First-principles data

CrB-type ScSi was studied in PBEsol + Boltzmann transport (remark: the same calculation in r2SCAN missed its lab check), where its a-axis electron mean free path at 295 K, ρλ/ρph equals 8.92 nm, its phonon-limited electron mean free path at 295 K along the b axis, calculated as ρλ divided by the phonon-limited resistivity equals 10.1 nm, its λc at 295 K, electron mean free path from (ρλ)_c/ρph,c equals 8.11 nm, its a-axis electron mean free path at 295 K (current-weighted average) equals 9.22 nm, its λe along b (current-weighted, T = 295 K) equals 10.4 nm and its electron mean free path along [001], weighted by contribution to the current, at 295 K equals 8.70 nm. Within r2SCAN+rVV10//rev-vdW-DF2, AlCl2F* on Al-terminated Al3Ta(110) (remark: the same calculation in rev-vdW-DF2 missed its lab check on binding energies) is found to have a harmonic-oscillator adsorption free energy at 10 Pa, 200 °C of -1.27 eV, a harmonic-oscillator adsorption free energy at 10 Pa, 300 °C of -1.01 eV and a harmonic-oscillator adsorption free energy at 10 Pa, 400 °C of -0.75 eV. Within r2SCAN+rVV10, a Hf atom (in H7HfIN3Si; bonded to 3 N, and to 4 N of the surface) of the adsorbed product of the step Hf-N-H* + SiH2I2 → Hf-N-SiH2I* + HI (earlier: HfCl4 binds at N-H and loses Cl as HCl, then NH3 replaces the grafted group's Cl with NH2, releasing HCl (three times)) on β-Si3N4(0001) with 6.0 NH2 and 6.0 NH per nm² (coverage 0.67 per nm²) (remark: the product may have lower forms) is found to have a min. Hf-N bond distance of 2.12 Å, a maximum bond distance r_max(Hf–N) of 2.15 Å, a minimum Hf–N bond distance to the substrate of 2.16 Å, a max. Hf-N bond length (adsorbate-substrate) of 2.76 Å and a perpendicular height above the outermost heavy atom of the adsorbate-free substrate of 0.7 Å. Within r2SCAN+rVV10//rev-vdW-DF2, the cyclic adsorbate cyclo[CCCH(O)CHCHCH] on a Ru(10-11) slab (remark: the same calculation in rev-vdW-DF2 missed its lab check) is found to have an E_form (ref. H2O(g), CH4(g), H2(g)) of 6.21 eV. Within r2SCAN, a Ga atom (bonded to 5 O; 3.65 Å from the defect) at interstitial H (charge -1; as H on metal; nearest metals Zn at 1.7 Å, In at 1.9 Å, Zn at 2.3 Å, Zn at 2.9 Å and Ga at 3.1 Å) in amorphous indium gallium zinc oxide with an atomic ratio of In:Ga:Zn = 1:1:2 (remark: not checked against measurements; a learned potential made the glass; usually not the lowest form at this charge; includes a lasting rearrangement of the glass; without the cell's charged background, about 0.2 eV higher per unit of positive charge; with the core hole its sign may differ) is found to have an initial-state chemical shift of the Ga 1s binding energy from its mean in the defect-free film of 0.42 eV and an initial-state Ga 1s core-level binding energy shift relative to the same atom in the defect-free structure of -0.03 eV. SiMe3Cl adsorbed on TiN(111), with a full layer of NH in the places of the next N (molecular adsorbate, areal density 1.08 nm⁻²) was studied in r2SCAN+rVV10 (remark: an idealized termination), where its net charge of the adsorbed species by Bader partitioning equals -0.01 e and its adsorbate-induced work-function shift, Δφ equals -0.15 eV. the gas-phase dissociative electron attachment e⁻ + Ru(CO)3(CNMe) → Ru(CO)3⁻ + CNMe (CNMe: methyl isocyanide) was studied in ωB97M-V//ωB97X-D3(BJ) (remark: not checked against measurements), where its reaction threshold energy from thermochemistry at 0 K equals 0.30 eV. Within harmonic transition-state theory on rev-vdW-DF2, the reaction HCHO* → CH2* + O* on Rh(111) (remark: this method missed its lab check on barriers) is found to have a log10(kf/s⁻¹) at 200 °C of 2.1, a log10(kf/s⁻¹) at 300 °C of 4.1, a log10(kf/s⁻¹) at 400 °C of 5.5, a log10 of the site-normalized backward rate constant in s⁻¹ at unit coverages, 300 °C of 0.2 and a log10 of the reactive sticking probability at 300 °C of -3.9. Within HSE06, an O atom (bonded to 2 Si at 1.61 to 1.68 Å with an angle of 152°; 3.5 Å from the defect's centre; at the interface) at a Si dangling bond (backed by three Si, a centre of the Pb family) (charge -1; 0.9 Å into the Si from the interface) in a stack of SiO2 on Si(110) (model 2) (remark: one small model of the interface) is found to have an oxygen partial atomic charge (IAO scheme, ground state) of -0.91 e. Within transition-state theory on rev-vdW-DF2//r2SCAN+rVV10, the reaction O-H* + Ru(EtCp)(NC4H4) → O-Ru(EtCp)* + pyrrole (Ru(EtCp)(NC4H4) = (ethylcyclopentadienyl)(pyrrolyl)ruthenium) on hydroxylated m-ZrO2(-111) with 4.5 bridging OH/nm² (1.33 nm² surface unit cell, gas-phase pressure of 10 Pa) (remark: not checked against measurements) is found to have an Arrhenius desorption energy E_des of the gaseous product, T = 250 °C of 0.89 eV and a log10 of the rate coefficient for desorption of the gaseous product in s⁻¹ at 250 °C of 8.0. Within ωB97M-V/C-PCM//B3LYP-D4, the aqueous oxidation of the Ge-Ge bond of GeF3-GeH3 (a cluster model of germanium) by HO2⁻ (3 further explicit waters, etchant at 1 mol/L, multistep oxidation) (remark: this method missed its lab check; no saddle was found, so a constrained structure stands in for it; in ωB97M-V/SMD it lies below a neighboring minimum, so is no barrier from that side) is found to have a ΔG of TS1 for Ge-O bond formation at 25 °C with respect to the separate reactants of 18.2 kJ/mol. Within r2SCAN, an O atom (bonded to 3 Ga; 3.48 Å from the defect) at an O vacancy holding one H (charge +1; as H on metal; the missing O was bonded to 2 Ga and 1 Zn; nearest metals Ga at 1.8 Å, Zn at 2.2 Å, Ga at 2.8 Å, Ga at 3.1 Å and Ga at 3.3 Å) in Ga-Zn-O in the amorphous phase (Ga:Zn at. ratio 2:1) (remark: not checked against measurements; a learned potential made the glass; without the cell's charged background, about 0.2 eV higher per unit of positive charge; with the core hole its sign may differ) is found to have an initial-state chemical shift of the O 1s binding energy from its mean in the defect-free film of 0.81 eV and an initial-state O 1s core-level binding energy shift relative to the same atom in the defect-free structure of -0.10 eV.